aqueous cleavage of the Si-C bond of Si(OH)3-CH2SiH3 (a cluster model of SiC or SiCO) by water (helped by ethylenediamine), 3 further explicit waters, etchant at 1 mol/L, associative path by r2SCAN-D4/SMD//B3LYP-D4 (remark: this method missed its lab check) -> largest free energy barrier at 25 °C measured from the reactants or any preceding minimum 110.6 kJ/mol, decadic logarithm of the Eyring–Polanyi rate per bond in s⁻¹ at 25 °C with etchant at 1 mol dm⁻³ -6.6
the aqueous cleavage of the Si-Si bond of SiH-Si at a corner of a ten-atom cage cut from silicon and capped with H, as on a (111) face (a cluster model of silicon) by water, 3 further explicit waters, in pure water, associative path by ωB97M-V/SMD//B3LYP-D4 (remark: this method missed its lab check) -> largest free energy barrier at 25 °C measured from the reactants or any preceding minimum 139.7 kJ/mol, base-10 logarithm of the per-bond Eyring rate (s⁻¹) in neat water at 25 °C -11.7
cleavage of the Zr–O bond by HCl in water for the ZrF3-OZr(OH)3 cluster model of ZrO2, 3 further explicit waters, etchant at 1 mol/L, its parts already together, a path on which the metal first binds the new group by PBE0-D3(BJ)/SMD//B3LYP-D4 (remark: this method missed its lab check; the metal has fewer neighbors than in many solids, so may react far more easily than its film; the metal may hold too few waters; ωB97M-V's barriers on metals are below measured ones; forms with a further bridge, which can be much lower, were left out) -> Gibbs free energy barrier at 25 °C (largest rise from the reactants or any preceding minimum, including off-path minima) 54.4 kJ/mol, log10 of the reaction rate per bond in 1/s from the Eyring equation at 25 °C with the preassociated etchant complex at 1 M 3.3
the aqueous oxidation of the Si-Si bond of SiH2(OH)-SiH2CH3 (a cluster model of carbon-doped silicon) by H2O2, 3 further explicit waters, etchant at 1 mol/L, an alternative to the lowest path found, one-step oxidation by DLPNO-CCSD(T)/CBS//B3LYP-D4 plus ωB97M-V/SMD solvation (remark: this method missed its lab check) -> largest free energy barrier at 25 °C measured from the reactants or any preceding minimum 118.0 kJ/mol